Calculated properties

CHGNet 0.3.0 (machine-learned potential) predicts that In3AlP2As2 (P3m1) (remark: without LO-TO splitting) has a top zone-centre optical mode of 253 cm-1. r2SCAN+rVV10 gives Fe2CoPt2Ni (P4mm) a net magnetic moment μ of 1.6 μ_B/atom.